Simulation summary

vanadium on Hf's site beside a vacancy of S in free-standing monolayer 1T-HfS2 by rev-vdW-DF2 (remark: not checked against measurements) => pairing energy (positive means attraction) for neutral defects 1.32 eV
polar orthorhombic (Pca21) ZrO2 with La on 6.25% of the cation sites, Ge on 3.12% of the cation sites and compensating vacancies on 1.56% of the O sites, stress-free, one quasi-random Zr29La2GeO63 cell, uniform polarization reversal with the polar and spacer layers swapping roles by HSE06 on r²SCAN+rVV10 geometries (remark: includes an atom's hop to another site) => theoretical Eg (at the transition state) 5.45 eV
sphalerite ZnSe, Ni dopant on a Zn site, M_tot = 2 μ_B at q = 0, M_tot = 1 μ_B at q = -1 by r2SCAN meta-GGA => mass-weighted atomic displacement between the relaxed 0 and -1 charge states 2.38 amu^½ Å, largest atomic displacement between the 0 and -1 charge states 0.11 Å
gas-phase reaction TaCl4(O2CH) → TaHCl4 + CO2 by CCSD(T)//PBE0-D3(BJ) (remark: not checked against measurements) => reaction enthalpy ΔHr at T = 298 K 125.6 kJ mol⁻¹